The (100) surface of CdSnWO6 (P42nm) (7.3 Å film) was studied in GAM (remark: doubtful: it includes the strain energy of another functional's geometry), where its E_surf equals 0.63 J/m^2. Within HISS, a (11-20)-oriented surface of ordered Cd0.25Zn0.75S (R3m) (film thickness 5.8 Å) (remark: doubtful: it includes the strain energy of another functional's geometry) is found to have an E_surf of 0.48 J/m^2.